Calculated properties

ordered In0.5Sc0.5N (P3m1, no. 156) was studied in PBE0, where its theoretical direct band gap equals 3.127 eV.